{"formula": "wurtzite GaN", "case": "Re_Ga center, q = +2, S = 1, approx. C3v", "xc": "HSE06", "sum of Ga atomic spin populations [electrons]": 0.17, "sum of N atomic spin populations [electrons]": 0.45, "sum of Re atomic spin populations [electrons]": 1.37}
{"formula": "zinc-blende GaP", "case": "Te_P–Si_Ga, S = 1/2 center, net charge +1, symmetry ~C3v", "xc": "r2SCAN on HSE06 geometries", "remark": "this charge is never the stable one", "sum of Ga atomic spin populations [electrons]": 0.28, "sum of P atomic spin populations [electrons]": 0.28, "sum of Si atomic spin populations [electrons]": 0.41, "sum of Te atomic spin populations [electrons]": 0.03}
{"formula": "HfZrO4", "sg": "Pc", "case": "Ga on Hf's site next to Ti on Hf's site, polar orthorhombic phase, Hf and Zr in alternate (001) planes, charge 0, spin 1/2, about C1 symmetry", "xc": "HSE06", "remark": "a lower, rearranged state exists", "sum of Ga atomic spin populations [electrons]": 0.00, "sum of Hf atomic spin populations [electrons]": -0.01, "sum of O atomic spin populations [electrons]": 1.05, "sum of Ti atomic spin populations [electrons]": -0.04, "sum of Zr atomic spin populations [electrons]": -0.01}
{"formula": "β-Ga2O3", "sg": "C2/m", "case": "Li on Ga's site next to S on O's site, charge -1, spin 1/2, on the Ga site with 4 O at a mean 1.84 Å and the O site with 3 Ga at a mean 1.91 Å, about Cs symmetry", "xc": "r2SCAN on HSE06 geometries", "remark": "this charge is never the stable one", "sum of Ga atomic spin populations [electrons]": -0.01, "sum of Li atomic spin populations [electrons]": 0.01, "sum of O atomic spin populations [electrons]": 0.30, "sum of S atomic spin populations [electrons]": 0.70}
{"formula": "Ge-I", "case": "V_Ge–Ga_Ge, lattice parameters fixed at measured values, defect charge 0, total spin 1/2, approximate point group Cs", "xc": "r2SCAN on HSE06 geometries", "remark": "sensitive to the k-mesh", "sum of Ga atomic spin populations [electrons]": 0.00, "sum of Ge atomic spin populations [electrons]": 1.00}
{"formula": "indium gallium zinc oxide InGaZnO₄", "sg": "P2/m, No. 10", "case": "V_In–W_In, ordered rows of Ga and Zn, defect charge -1, electron spin 1/2, sites: In (6 O neighbours, avg. 2.19 Å) and In (6 O neighbours, avg. 2.19 Å), symmetry ≈ C1", "xc": "PBEsol on HSE06 geometries", "remark": "sensitive to the k-mesh", "sum of Ga atomic spin populations [electrons]": 0.01, "sum of In atomic spin populations [electrons]": 0.07, "sum of O atomic spin populations [electrons]": 0.26, "sum of W atomic spin populations [electrons]": 0.64, "sum of Zn atomic spin populations [electrons]": 0.01}
{"formula": "α-quartz SiO₂", "case": "S_O–Ga_Si, q = 0, S = 1/2, approximately C1 symmetry", "xc": "PBEsol on HSE06 geometries", "sum of Ga atomic spin populations [electrons]": -0.01, "sum of O atomic spin populations [electrons]": 0.26, "sum of S atomic spin populations [electrons]": 0.74, "sum of Si atomic spin populations [electrons]": 0.01}
{"formula": "zinc-blende SiGe", "case": "V_Si–Ga_Si, atomically ordered alloy, Q = 0, spin state S = 1/2, point symmetry ≈ C1", "xc": "r2SCAN on HSE06 geometries", "sum of Ga atomic spin populations [electrons]": 0.00, "sum of Ge atomic spin populations [electrons]": 0.66, "sum of Si atomic spin populations [electrons]": 0.34}